DFT results

Ni1 Si1 Te1 (F-43m) was studied in DFT-PBEsol, where its magnetization M equals 0.0 μ_B/atom.

Within r2SCAN+rVV10, F1 Nb1 O3 Sn1 (Cc) is found to have a magnetization M of 0.0 μ_B/atom.

ScAsS (P4/nmm) was studied in DFT-PBEsol, where its magnetization M equals 0.0 μ_B/atom.

Within DFT (r2SCAN), F6 Lu1 Pb1 Tl1 (F-43m) is found to have a magnetization M of 0.0 μ_B/atom.

H3 Li1 Pd1 (Pm-3m) was studied in DFT-PBE, where its magnetization M equals 0.0 μ_B/atom.

Pt2 Sc5 (Ibam) was studied in DFT (r2SCAN), where its magnetization M equals 0.0 μ_B/atom.

Within r2SCAN+rVV10, Cs2PdSe2 (Ibam) is found to have a magnetization M of 0.0 μ_B/atom.

Within DFT (r2SCAN), C6 Ca1 Mg1 P1 (P3m1) is found to have a magnetization M of 0.0 μ_B/atom.